Simulation summary

Fe5Si (space group Cmmm) was studied in HSE06 hybrid DFT, where its density of states within about 0.2 eV of the Fermi level equals 0.273 states/eV per atom, its spin polarisation near the Fermi level equals -12.87 % and its largest spin moment on one atom equals 3.085 μB.
NbSc2KO6 (space group C2/m) was studied in MGGAC (remark: doubtful), where its hole mass (harmonic mean over directions) equals 2.241 m_e.
BaCa2SeO6 (space group R-3) (+1% biaxial strain in the (0001) plane) was studied in r2SCAN meta-GGA, where its static dielectric constant equals 14.
Within vdW-DF-cx, YLaO2BrI (space group Imm2) is found to have a volume of 22 Å³ per atom.